First-principles data

r²SCAN gives orthorhombic La₃Rh₂Ge₃ [#63] a number of 4s electrons per germanium atom in filled states of 1.4, an occupied Ge 4s band center relative to the Fermi level of -8.52 eV, a number of 4p electrons per germanium atom in filled states of 2.8 and an occupied Ge 4p band center relative to the Fermi level of -2.48 eV. r²SCAN gives Ca9Al4 [I4/m] a number of 3p electrons per aluminum atom in filled states of 3.5 and an occupied Al 3p band center relative to the Fermi level of -0.98 eV. r2SCAN+rVV10 gives Tl3Pu2ZrTe6 [C2/m] a number of 4d electrons per zirconium atom in filled states of 2.8, an occupied Zr 4d band center relative to the valence band maximum of -2.89 eV, a number of 5s electrons per tellurium atom in filled states of 1.6, an occupied Te 5s band center relative to the valence band maximum of -11.41 eV, a number of 5p electrons per tellurium atom in filled states of 4.4 and an occupied Te 5p band center relative to the valence band maximum of -2.92 eV. r²SCAN gives orthorhombic BaRhZn₄ [#51] a number of 5p electrons per barium atom in filled states of 6.0, an occupied Ba 5p band center relative to the Fermi level of -13.82 eV, a number of 4d electrons per rhodium atom in filled states of 9.0, an occupied Rh 4d band center relative to the Fermi level of -2.40 eV, a number of 3d electrons per zinc atom in filled states of 10 and an occupied Zn 3d band center relative to the Fermi level of -7.35 eV. r²SCAN predicts that monoclinic Ca₂PtAu₂ [#12] has a number of 5d electrons per platinum atom in filled states of 9.5, an occupied Pt 5d band center relative to the Fermi level of -2.54 eV, a number of 5d electrons per gold atom in filled states of 9.8 and an occupied Au 5d band center relative to the Fermi level of -4.53 eV. r2SCAN+rVV10 predicts that monoclinic C₁₂H₁₀CrO₆ [#4] has a number of 3d electrons per chromium atom in filled states of 5.2, an occupied Cr 3d band center relative to the valence band maximum of -1.32 eV, a number of 1s electrons per hydrogen atom in filled states of 0.7, an occupied H 1s band center relative to the valence band maximum of -5.98 eV, a number of 2p electrons per carbon atom in filled states of 2.5 and an occupied C 2p band center relative to the valence band maximum of -5.73 eV. r²SCAN gives tetragonal Rh₂TaIn [#139] a number of 5p electrons per indium atom in filled states of 2.3 and an occupied In 5p band center relative to the Fermi level of -4.05 eV. r²SCAN gives rhombohedral ScInO₃ [#148] a number of 3d electrons per scandium atom in filled states of 1.2, an occupied Sc 3d band center relative to the valence band maximum of -2.12 eV, a number of 5s electrons per indium atom in filled states of 0.5, an occupied In 5s band center relative to the valence band maximum of -4.46 eV, a number of 5p electrons per indium atom in filled states of 0.7 and an occupied In 5p band center relative to the valence band maximum of -2.73 eV. r²SCAN predicts that SrCo2In5 [Immm] has a number of 3d electrons per cobalt atom in filled states of 7.8, an occupied Co 3d band center relative to the Fermi level of -2.07 eV, a number of 5s electrons per indium atom in filled states of 1.2, an occupied In 5s band center relative to the Fermi level of -5.56 eV, a number of 5p electrons per indium atom in filled states of 2.3 and an occupied In 5p band center relative to the Fermi level of -3.09 eV. r²SCAN gives monoclinic YAg₂O₄ [#15] a number of 4d electrons per silver atom in filled states of 9.2, an occupied Ag 4d band center relative to the valence band maximum of -4.51 eV, a number of 4d electrons per yttrium atom in filled states of 1.1, an occupied Y 4d band center relative to the valence band maximum of -3.70 eV, a number of 2p electrons per oxygen atom in filled states of 4.9 and an occupied O 2p band center relative to the valence band maximum of -3.23 eV. r2SCAN+rVV10 gives Ba4In2Se2S5 [P4/mbm] a number of 5p electrons per barium atom in filled states of 6.0, an occupied Ba 5p band center relative to the valence band maximum of -12.11 eV, a number of 5s electrons per indium atom in filled states of 1.0, an occupied In 5s band center relative to the valence band maximum of -6.14 eV, a number of 5p electrons per indium atom in filled states of 1.7 and a number of 4p electrons per selenium atom in filled states of 4.8. r²SCAN predicts that monoclinic Na₃Y₂InO₆ [#12] has a number of 4d electrons per yttrium atom in filled states of 1.2, an occupied Y 4d band center relative to the valence band maximum of -1.80 eV, a number of 5s electrons per indium atom in filled states of 0.6, an occupied In 5s band center relative to the valence band maximum of -4.97 eV, a number of 5p electrons per indium atom in filled states of 0.7 and an occupied In 5p band center relative to the valence band maximum of -2.35 eV. r²SCAN predicts that tetragonal La₂Cu₃InSn₄ [#115] has a number of 5s electrons per indium atom in filled states of 1.0, an occupied In 5s band center relative to the Fermi level of -7.04 eV, a number of 5p electrons per indium atom in filled states of 2.1, an occupied In 5p band center relative to the Fermi level of -4.31 eV, a number of 5s electrons per tin atom in filled states of 1.4 and an occupied Sn 5s band center relative to the Fermi level of -7.95 eV. r²SCAN gives BaIrP [Cmce] a number of 5p electrons per barium atom in filled states of 6.0, an occupied Ba 5p band center relative to the Fermi level of -13.91 eV, a number of 5d electrons per iridium atom in filled states of 8.2, an occupied Ir 5d band center relative to the Fermi level of -3.27 eV, a number of 3p electrons per phosphorus atom in filled states of 3.9 and an occupied P 3p band center relative to the Fermi level of -4.22 eV. r²SCAN gives triclinic K₂Mg(SO₄)₂·2H₂O [#2] a number of 2p electrons per oxygen atom in filled states of 5.0 and an occupied O 2p band center relative to the valence band maximum of -2.84 eV. r²SCAN predicts that rhombohedral RbTi₂(PO₄)₃ [#167] has a number of 2p electrons per oxygen atom in filled states of 5.0 and an occupied O 2p band center relative to the valence band maximum of -2.83 eV. r²SCAN gives Y2ZrNi9 [R-3m] a number of 4d electrons per yttrium atom in filled states of 2.4, an occupied Y 4d band center relative to the Fermi level of -2.63 eV, a number of 4d electrons per zirconium atom in filled states of 3.0, an occupied Zr 4d band center relative to the Fermi level of -2.62 eV, a number of 3d electrons per nickel atom in filled states of 8.8 and an occupied Ni 3d band center relative to the Fermi level of -2.05 eV. r²SCAN predicts that monoclinic Li₃Y₂BiSe₆ [#12] has a number of 4d electrons per yttrium atom in filled states of 1.8, a number of 6s electrons per bismuth atom in filled states of 2.0, an occupied Bi 6s band center relative to the valence band maximum of -9.76 eV, a number of 6p electrons per bismuth atom in filled states of 2.2, a number of 4p electrons per selenium atom in filled states of 4.9 and an occupied Se 4p band center relative to the valence band maximum of -1.79 eV. r²SCAN predicts that triclinic CuSF [#2] has a number of 3d electrons per copper atom in filled states of 9.4, an occupied Cu 3d band center relative to the Fermi level of -2.39 eV, a number of 3p electrons per sulfur atom in filled states of 4.1, an occupied S 3p band center relative to the Fermi level of -4.47 eV, a number of 2p electrons per fluorine atom in filled states of 5.7 and an occupied F 2p band center relative to the Fermi level of -4.66 eV. r2SCAN+rVV10 gives monoclinic K₂Pb₃Cl₈ [#12] a number of 3p electrons per potassium atom in filled states of 6.0, an occupied K 3p band center relative to the valence band maximum of -11.74 eV, a number of 6s electrons per lead atom in filled states of 2.0, an occupied Pb 6s band center relative to the valence band maximum of -5.71 eV, a number of 6p electrons per lead atom in filled states of 1.2 and a number of 3p electrons per chlorine atom in filled states of 5.6. r2SCAN+rVV10 predicts that monoclinic CH₃NH₃AsO₂·H₂O [#4] has a number of 4p electrons per arsenic atom in filled states of 1.8, an occupied As 4p band center relative to the valence band maximum of -3.63 eV, a number of 2p electrons per oxygen atom in filled states of 5.0, an occupied O 2p band center relative to the valence band maximum of -3.28 eV, a number of 2p electrons per nitrogen atom in filled states of 3.8 and an occupied N 2p band center relative to the valence band maximum of -7.31 eV. r²SCAN gives CsCu3MnSe4 [P21/m] a number of 4p electrons per selenium atom in filled states of 4.8 and an occupied Se 4p band center relative to the Fermi level of -3.06 eV. r2SCAN+rVV10 gives orthorhombic CsLiNpSe₃ [#63] a number of 5p electrons per cesium atom in filled states of 6.0, an occupied Cs 5p band center relative to the valence band maximum of -7.85 eV, a number of 6d electrons per neptunium atom in filled states of 2.3, a number of 5f electrons per neptunium atom in filled states of 3.9, an occupied Np 5f band center relative to the valence band maximum of -0.80 eV and a number of 4p electrons per selenium atom in filled states of 4.7. r²SCAN predicts that monoclinic SrAu₃Sn₂ [#12] has a number of 5d electrons per gold atom in filled states of 9.7, an occupied Au 5d band center relative to the Fermi level of -4.82 eV, a number of 5s electrons per tin atom in filled states of 1.7, an occupied Sn 5s band center relative to the Fermi level of -7.47 eV, a number of 5p electrons per tin atom in filled states of 3.1 and an occupied Sn 5p band center relative to the Fermi level of -3.25 eV.